Within r2SCAN+U, monoclinic CuCoScF7 (P2_1/c) (remark: the magnetic order is undecided) is found to have a magnetization M of 0.2 μ_B/atom.
monoclinic scandium sesquiselenide (C2/m) was studied in r2SCAN+rVV10, where its density equals 4.57 g/cc and its cohesive energy equals 5.28 eV per atom. In the lab, Sc2Se3 (Fddd) shows a cohesive energy of 4.91 eV per atom (heats of formation). In the lab, Sc2Se3 (Sc2S3 type, orthorhombic, Fddd) shows a density of 4.55 g/cm³ (298 K).